Calculated properties

Ge(111), with one H on each top Ge atom, after replacing 7.2 H per nm² by Br, removal of one surface atom as GeBr(g), 1.25 nm² cell; r2SCAN+rVV10 (remark: not checked against measurements; an upper bound); minimum removal energy over the sites sampled, any ligands coming from the surface 4.72 eV
4H-SiC(11-20), clean before adsorbing 11.2 Cl nm⁻², removal of one surface atom as CCl4(g), 1.07 nm² surface cell; HSE06//r2SCAN+rVV10 (remark: not checked against measurements; a rebuilt layer, which a real surface needn't reach; an upper bound); minimum removal energy over the sites sampled, any ligands coming from the surface 7.75 eV
silicon (111) surface, initially bare with a (2×2) adatom and rest-atom structure, with 2.6 × 10¹⁴ Br atoms/cm² adsorbed, removal of one surface atom as SiBr(g), 1.53 nm² surface cell; r2SCAN+rVV10 (remark: not checked against measurements; an upper bound); minimum removal energy over the sites sampled, any ligands coming from the surface 4.41 eV
GaAs (110) surface, bare before adsorption, with 17.7 × 10¹⁴ F atoms/cm² adsorbed, removal of one surface atom as AsF3(g), 1.35 nm² surface cell; RPBE//r2SCAN+rVV10 (remark: not checked against measurements; a rebuilt layer, which a real surface needn't reach; an upper bound); minimum removal energy over the sites sampled, any ligands coming from the surface 0.22 eV
H-passivated Si0.5Ge0.5(100)-2×1 (1 H/dimer atom) at an added O coverage of 6.5 atoms nm⁻², removal of one surface atom as SiH2(g), 1.23 nm² surface cell; rev-vdW-DF2//r2SCAN+rVV10 (remark: not checked against measurements; a rebuilt layer, which a real surface needn't reach; an upper bound; one random arrangement of the alloy); minimum removal energy over the sites sampled, any ligands coming from the surface 4.31 eV